Computed values

Task: estimate the r²SCAN result for orthorhombic Sc2Ag3Ga2 (#65).
Answer: elastic constant (C11) 141 GPa, elastic constant (C12) 72.0 GPa, elastic constant (C13) 74.7 GPa, elastic constant (C22) 153 GPa, elastic constant (C23) 61.0 GPa and elastic constant (C33) 96.8 GPa

Q: What does r²SCAN give for cubic LaPt3S4 (#223)?
A: The states at the Fermi level is 0.45 per eV per atom.

Task: estimate the r²SCAN result for NiTe (R3m).
Answer: field gradient Vzz (Ni) -5.00 ×10²¹ V/m², field gradient's asymmetry (Ni) 0.27, quadrupole coupling size (Ni) 19.6 MHz, highest NQR line (Ni) 9.92 MHz, field gradient Vzz (Te) -2.44 ×10²¹ V/m² and field gradient's asymmetry (Te) 0.77

Q: What does r²SCAN give for ScIr2Al (Fm-3m)?
A: The interband ε2 (0.5 eV) is 33, the interband ε2 (0.75 eV) is 38, the interband ε2 (1 eV) is 42, the interband ε2 (1.25 eV) is 40, the interband ε2 (1.5 eV) is 36 and the interband ε2 (2 eV) is 30.

Q: What does r²SCAN give for Ru-99 Mossbauer data on monoclinic Na3Li2RuO6 (#12)?
A: The isomer shift against Ru metal (Ru) is 0.54 mm/s, the quadrupole coupling (Ru) is -0.32 mm/s, the field gradient Vzz (Ru) is -4.12 ×10²¹ V/m² and the field gradient's asymmetry (Ru) is 0.73.

Q: What does r²SCAN+rVV10 shifted to the HSE06 gap give for AlSe (R-3m)?
A: The calculated onset above band gap is 1.17 eV, the onset of direct absorption at 10 per μm is 3.51 eV, the direct absorption at 589 nm is 0.00 per μm and the efficiency of an ideal solar cell 0.5 μm thick by direct absorption is 3.2 %.

Q: What does r²SCAN give for rhombohedral Pt3InB (#166)?
A: The nearest neighbours (Pt–B) is 2.16 Å and the nearest neighbours (Pt–In) is 2.84 Å.

Q: What does r²SCAN give for Sn5As4S (I4/mmm)?
A: The electrons per atom (filled shells, Sn 5s) is 1.6, the band centre from the Fermi level (filled shells, Sn 5s) is -6.65 eV, the electrons per atom (filled shells, Sn 5p) is 2.0, the electrons per atom (filled shells, As 4s) is 1.7, the band centre from the Fermi level (filled shells, As 4s) is -10.89 eV and the electrons per atom (filled shells, As 4p) is 3.6.

Task: estimate the r²SCAN shifted to the HSE06 gap result for Rb2U3IrO12 (R-3m).
Answer: refractive index at long wavelengths 2.25, electronic permittivity 5.07, refractive index at 589 nm 2.45, birefringence at long wavelengths 0.204, birefringence at 589 nm 0.304 and onset of direct absorption at 1 per μm 1.53 eV

Q: What does r²SCAN give for CsBO2 (R-3c)?
A: The electron mass (in the ab plane) is 0.61 m_e and the electron mass (along c) is 0.44 m_e.

Q: What does r²SCAN give for Zr2AgZn (P4mm)?
A: The electrons per atom (filled shells, Zr 4d) is 3.2, the band centre from the Fermi level (filled shells, Zr 4d) is -1.51 eV, the electrons per atom (filled shells, Ag 4d) is 9.8, the band centre from the Fermi level (filled shells, Ag 4d) is -5.20 eV, the electrons per atom (filled shells, Zn 3d) is 10 and the band centre from the Fermi level (filled shells, Zn 3d) is -7.50 eV.

Q: What does r²SCAN give for tetragonal La2ScSn2 (#127)?
A: The states at Fermi level with spin-orbit coupling is 0.58 per eV per atom.